Calculated properties

formula; space group; case; theory; result
Pt2Cu; Cmcm; (001) surface, 9.7 Å film; r2SCAN+SOC; computed bandgap energy 0.00 eV
Al5PAs2Sb2; R3m; neutral Sb_As (site 1 of 2), 70-atom host supercell, chemical potentials taken from the elemental phases; GGA-PBEsol; formation energy 0.62 eV